At the r2SCAN meta-GGA level, monoclinic In3AlN4 (Cm, monoclinic) shows a density of 6.26 g/cm³, an energy above competing phases of 69 meV/atom and a cohesive energy of 4.16 eV/atom. According to r2SCAN meta-GGA, the (201) surface plane of orthorhombic Nd3IrSi2 (Pnma, orthorhombic) has a surface energy of 1.03 J/m².